At the r²SCAN level, HfW2O8 [P213] shows a maximum longitudinal piezoelectric coefficient e$_{33}$* of 0.19 C m⁻², a highest longitudinal piezoelectric charge constant d of 3.2 pC/N, a largest shear piezoelectric strain coefficient of 5.6 pC/N, a magnitude of the hydrostatic piezoelectric strain constant of 0.0 pC/N, a maximum longitudinal piezoelectric voltage coefficient g$_{33}$* of 35.1 mV m/N and a highest thickness coupling coefficient k_t² of 0.3 %.
At the r²SCAN level, Bi$_{2}$Ni$_{4}$Zr$_{3}$Sb$_{2}$ [I$\bar{4}$2m] shows a maximum longitudinal piezoelectric coefficient e$_{33}$* of 0.09 C m⁻², a highest longitudinal piezoelectric charge constant d of 0.8 pC/N, a largest shear piezoelectric strain coefficient of 1.6 pC/N, a magnitude of the hydrostatic piezoelectric strain constant of 0.0 pC/N, a maximum longitudinal piezoelectric voltage coefficient g$_{33}$* of 3.8 mV m/N and a highest thickness coupling coefficient k_t² of 0.0 %.